{"compound": "gas-phase reaction AlMe2(OiPr) + HF → AlMe2F + iPrOH", "method": "transition-state theory on CCSD(T)//PBE0-D3(BJ)", "remark": "not checked against measurements; the reactants first form a complex; the barrier from the reactants' complex may be much higher", "log10(k′/s⁻¹), with k′ the pseudo-first-order rate constant at 100 Pa co-reactant and 200 °C": 6.5, "log10(k′/s⁻¹), with k′ the pseudo-first-order rate constant at 100 Pa co-reactant and 300 °C": 5.9, "log10(k′/s⁻¹), with k′ the pseudo-first-order rate constant at 100 Pa co-reactant and 400 °C": 5.4}
{"compound": "the gas-phase reaction Si(nPr)Cl3 + HF → Si(nPr)FCl2 + HCl", "method": "transition-state theory on r2SCAN-D4//PBE0-D3(BJ)", "remark": "not checked against measurements; the barrier from the reactants' complex may be much higher", "log10(k′/s⁻¹), with k′ the pseudo-first-order rate constant at 100 Pa co-reactant and 200 °C": -8.8, "log10(k′/s⁻¹), with k′ the pseudo-first-order rate constant at 100 Pa co-reactant and 300 °C": -6.9, "log10(k′/s⁻¹), with k′ the pseudo-first-order rate constant at 100 Pa co-reactant and 400 °C": -5.5}
{"compound": "gas-phase reaction TaCl5 + NH3 → TaCl4(NH2) + HCl", "method": "transition-state theory on CCSD(T)//PBE0-D3(BJ)", "remark": "not checked against measurements; the barrier from the reactants' complex may be much higher", "log10(k′/s⁻¹), with k′ the pseudo-first-order rate constant at 100 Pa co-reactant and 200 °C": -0.2, "log10(k′/s⁻¹), with k′ the pseudo-first-order rate constant at 100 Pa co-reactant and 300 °C": 0.3, "log10(k′/s⁻¹), with k′ the pseudo-first-order rate constant at 100 Pa co-reactant and 400 °C": 0.7}
{"compound": "gas-phase reaction PBr3 + NH3 → PBr2(NH2) + HBr", "method": "transition-state theory on PBE0-D3(BJ)", "remark": "not checked against measurements; the barrier from the reactants' complex may be much higher", "log10(k′/s⁻¹), with k′ the pseudo-first-order rate constant at 100 Pa co-reactant and 200 °C": 0.3, "log10(k′/s⁻¹), with k′ the pseudo-first-order rate constant at 100 Pa co-reactant and 300 °C": 0.7, "log10(k′/s⁻¹), with k′ the pseudo-first-order rate constant at 100 Pa co-reactant and 400 °C": 1.0}
{"compound": "the gas-phase reaction Ir(MeCp)(chd) + NH3 → Ir(NH2)(chd) + MeCpH", "system": "chd: 1,3-cyclohexadiene", "method": "transition-state theory on PBE0-D3(BJ)", "remark": "not checked against measurements; the saddle lies below the separated products; the barrier from the reactants' complex may be much higher", "log10(k′/s⁻¹), with k′ the pseudo-first-order rate constant at 100 Pa co-reactant and 200 °C": -14.8, "log10(k′/s⁻¹), with k′ the pseudo-first-order rate constant at 100 Pa co-reactant and 300 °C": -11.9, "log10(k′/s⁻¹), with k′ the pseudo-first-order rate constant at 100 Pa co-reactant and 400 °C": -9.8}
{"compound": "gas-phase reaction Zr(NEtMe)4 + H2O → Zr(NEtMe)3(OH) + HNEtMe", "method": "transition-state theory on PBE0-D3(BJ)", "remark": "not checked against measurements; the reactants first form a complex; the barrier from the reactants' complex may be much higher", "log10(k′/s⁻¹), with k′ the pseudo-first-order rate constant at 100 Pa co-reactant and 200 °C": 4.8, "log10(k′/s⁻¹), with k′ the pseudo-first-order rate constant at 100 Pa co-reactant and 300 °C": 4.3, "log10(k′/s⁻¹), with k′ the pseudo-first-order rate constant at 100 Pa co-reactant and 400 °C": 4.0}
{"compound": "gas-phase reaction InCp + H2O → In(OH) + CpH", "method": "transition-state theory on CCSD(T)//PBE0-D3(BJ)", "remark": "not checked against measurements; the barrier from the reactants' complex may be much higher", "log10(k′/s⁻¹), with k′ the pseudo-first-order rate constant at 100 Pa co-reactant and 200 °C": -4.9, "log10(k′/s⁻¹), with k′ the pseudo-first-order rate constant at 100 Pa co-reactant and 300 °C": -3.5, "log10(k′/s⁻¹), with k′ the pseudo-first-order rate constant at 100 Pa co-reactant and 400 °C": -2.4}
{"compound": "gas-phase reaction Sc(MeCp)3 + H2O → Sc(MeCp)2(OH) + MeCpH", "method": "transition-state theory on ωB97M(2)//PBE0-D3(BJ)", "remark": "not checked against measurements; the reactants first form a complex; the barrier from the reactants' complex may be much higher", "log10(k′/s⁻¹), with k′ the pseudo-first-order rate constant at 100 Pa co-reactant and 200 °C": 3.9, "log10(k′/s⁻¹), with k′ the pseudo-first-order rate constant at 100 Pa co-reactant and 300 °C": 3.6, "log10(k′/s⁻¹), with k′ the pseudo-first-order rate constant at 100 Pa co-reactant and 400 °C": 3.5}